compound	space group	system	functional	Ir isomer shift δ (vs. Ir metal) [mm/s]
tetragonal Mn$_{6}$RuIr	P4/m	193Ir Mössbauer effect	r²SCAN	0.86